First-principles data

Q: What does transition-state theory on r2SCAN+rVV10 give for the reaction [C4H12NSi]* + Ru(tmm)(CO)3 → [C4H12NSi]Ru(tmm)(CO)2* + CO (Ru(tmm)(CO)3 = tricarbonyl(trimethylenemethane)ruthenium) at a full inhibitor layer of bis(dimethylamino)dimethylsilane (bound by SiMe2(NMe2)2 + H* → SiC4H12N* + C2H7N; 0.7 per nm²) on methylated amorphous SiO2 (a model of SiOCH), with 2.8 Si-CH3 and 1.4 OH per nm² (1.45 nm² cell, gas at 10 Pa) (remark: not checked against measurements; an unconfirmed saddle; one patch of a glass that a learned potential made; the slab may have a lower form; with estimated vibrations)?
A: The Arrhenius activation energy of the surface reaction starting from the adsorbed state at 250 °C is 1.93 eV, the log10 of the prefactor of the reaction from the adsorbed state in s⁻¹ at 250 °C is 13.1, the log10 k_fwd (k_fwd in s⁻¹, adsorbed reactant) at 250 °C is -5.5, the log10 k_r (reverse reaction, k_r in s⁻¹) at 250 °C is 5.2 and the log10 γ (γ = reaction probability per collision) at 250 °C is -18.5.

Q: What does transition-state theory on rev-vdW-DF2//r2SCAN+rVV10 give for the reaction N-H* + Ru(acac)3 → N-Ru(acac)2* + Hacac (Ru(acac)3 = tris(acetylacetonato)ruthenium) at a full inhibitor layer of acetic acid (bound by AcOH + NH2* → C2H3O2* + NH3; 4.3 per nm²) on NH2/NH-terminated amorphous Si3N4 (4.3 NH2/nm², 4.3 NH/nm²) (lateral cell area 1.16 nm², under 10 Pa of gas) (remark: not checked against measurements; crowded by its periodic images; from a constrained structure, not a true saddle; its edge-sharing tetrahedra may be unusually reactive; one patch of a glass that a learned potential made; the slab has a lower form; with estimated vibrations)?
A: The Arrhenius activation energy of the surface reaction starting from the adsorbed state at 250 °C is 4.09 eV and the log10 k_fwd (k_fwd in s⁻¹, adsorbed reactant) at 250 °C is -27.7.

Task: estimate the transition-state theory on rev-vdW-DF2//r2SCAN+rVV10 result for the reaction Ta(NMe2)5 → Ta(NMe2)4* + NMe2* (Ta(NMe2)5 = pentakis(dimethylamido)tantalum) at a full inhibitor layer of (dimethylamino)trimethylsilane (bound by SiMe3(NMe2) → SiC5H14N* + ½ H2; 2.0 per nm²) on bare W(110) (1.48 nm² cell, gas at 10 Pa) (remark: not checked against measurements; the inhibitors move aside, over an unknown barrier; with estimated vibrations).
Answer: Arrhenius activation energy of the surface reaction starting from the adsorbed state at 250 °C 2.82 eV, log10 k_fwd (k_fwd in s⁻¹, adsorbed reactant) at 250 °C -17.6 and log10 γ (γ = reaction probability per collision) at 250 °C -33.1